Calculated properties

H2 adsorbed on Mo(110) precovered with 7.1 CO per nm² (1.12 nm² cell) was studied in rev-vdW-DF2 (remark: this method missed its lab check on clean surfaces; it may split as it lands), where its E_ads − E_ads(clean surface), positive if weaker equals 0.17 eV.

Within r²SCAN+rVV10//rev-vdW-DF2, HI on O/Ru(0001) at an O precoverage of 11.8 atoms/nm² (supercell area of 1.02 nm²) (remark: the same calculation in rev-vdW-DF2 missed its lab check on clean surfaces; an adsorbed state may be short-lived) is found to have an E_ads − E_ads(clean surface), positive if weaker of 0.18 eV.

Within rev-vdW-DF2, NH₂NH(ads) on Rh(111) with an initial acetylacetonate coverage of 1.3 per nm² (1.57 nm² cell, acac: acetylacetonate) (remark: this method missed its lab check on clean surfaces; the clean surface's cell may differ in width) is found to have an E_ads − E_ads(clean surface), positive if weaker of -0.05 eV.

Within rev-vdW-DF2, the Al(C₂H₅)₃ adsorbate on a NiAl(110) slab with Al/Ni termination and 3.0 preadsorbed C5H5 per nm² (supercell area of 1.64 nm²) (remark: this method missed its lab check on clean surfaces; the clean surface's cell may differ in width; it binds differently on the clean surface) is found to have an E_ads − E_ads(clean surface), positive if weaker of 0.26 eV.

the SiH₂Cl adsorbate on a NiSi(111) slab with Ni/Si termination and 1.9 preadsorbed C5H5 per nm² (supercell area of 1.54 nm²) was studied in rev-vdW-DF2 (remark: this method missed its lab check on clean surfaces; the clean surface's cell may differ in width), where its E_ads − E_ads(clean surface), positive if weaker equals -0.07 eV.

HCl adsorbed on Al-terminated θ-CuAl2(001) precovered with 13.7 O per nm² (1.46 nm² cell) was studied in optB88-vdW//rev-vdW-DF2 (remark: the same calculation in rev-vdW-DF2 missed its lab check on clean surfaces; the surface itself rearranges; the layer rearranges into a lower form than its reference; an adsorbed state may be short-lived; the layer has a lower arrangement that the search missed; may include a further rebuilding of the surface; it binds differently on the clean surface), where its E_ads − E_ads(clean surface), positive if weaker equals 0.43 eV.

Within optB88-vdW//rev-vdW-DF2, SiH₂Cl₂ on Co/Si-terminated CoSi(100) with 8.5 preadsorbed Cl atoms/nm² (supercell area of 1.17 nm²) (remark: the same calculation in rev-vdW-DF2 missed its lab check on clean surfaces; the surface itself rearranges; it may split as it lands; an adsorbed state may be short-lived; it binds differently on the clean surface) is found to have an E_ads − E_ads(clean surface), positive if weaker of 1.18 eV.

Ti(C6H6) adsorbed on Si-terminated C54-TiSi2(111) precovered with 17.6 Si per nm² (1.82 nm² cell) was studied in RPBE//rev-vdW-DF2 (remark: the same calculation in rev-vdW-DF2 missed its lab check on clean surfaces; the surface itself rearranges; the layer rearranges into a lower form than its reference; an adsorbed state may be short-lived; the layer is metastable; the clean surface's cell may differ in width), where its E_ads − E_ads(clean surface), positive if weaker equals 0.29 eV.